formula; system; method; r(Ru···C) of the scissile bond in the transition structure [Å]; magnitude of the imaginary frequency at the transition state in the rigid-slab approximation [1/cm]; net atomic Bader charges summed over the adsorbate in the transition state [e]; zero-point vibrational energy correction to the forward reaction barrier [eV]
reaction Ru(C2H5)Cp(CO)2* → Ru(C2H5)Cp(CO)* + CO* on Ru(0001) precovered with 3.8 NH per nm²; cell cross-section 1.59 nm^2; rev-vdW-DF2; 2.63; 72; -0.94; -0.04